Simulation summary

Calculations on Ti2Zn3Al3 intermetallic [Pmmm] with r²SCAN yield an elongation of the equilibrium shape of 1, a flatness of the equilibrium shape of 1.06, a mean surface energy of the equilibrium shape of 1.876 J/m², a formation energy of a 5 nm particle of -0.179 eV per atom and a sphericity of the equilibrium shape of 0.95. With r²SCAN, we obtain for half-Heusler HfRuSb an energy of formation of -0.60 eV/atom. With r²SCAN, we obtain for MoMn8Ni9Al18 [C2/m] a largest atomic moment of 3.12 μB, a magnetisation of 0.61 T, a size of the spin polarisation at Fermi level of 1 % and a lead of parallel spins over the best other order of 9 meV per magnetic atom. Calculations on ZrGe2O6 [Pbcn] with r²SCAN yield a mean surface energy of the equilibrium shape of 1.32 J/m², a share of the equilibrium shape on its main form of face of 63 %, a flatness of the equilibrium shape of 1.053, an elongation of the equilibrium shape of 1.02, a sphericity of the equilibrium shape of 0.93 and a formation energy of a 5 nm particle of -2.333 eV per atom.